First-principles data

Calculations on an O atom (neighbours Ga at 1.84 Å (which has 5 O), In at 2.10 Å (5 O), In at 2.15 Å (6 O)) in low-density amorphous InGaZnO4 (5.53 g/cm³) (defect-free, quenched sample 2, 1 eV broadening, energy scale calibrated to ZnO's measured peak) with LAK with a full core hole on r2SCAN geometries (remark: such values missed their lab check; a learned potential made the glass) yield an oxygen K-edge XAS onset (0.25 Mb cross-section threshold) of 531.61 eV, an O K-edge XAS intensity-weighted average energy (IWAE, 528–548 eV) of 538.58 eV, a position of the 1st of 5 absorption peaks at the O K edge of 532.9 eV, an absorption peak position E_peak at the O K edge (peak 2 of 5) of 534.3 eV, an O K-edge absorption peak energy (3rd of 5 peaks) of 539.0 eV and an O K-edge XAS peak position (4th of 5 peaks) of 543.4 eV.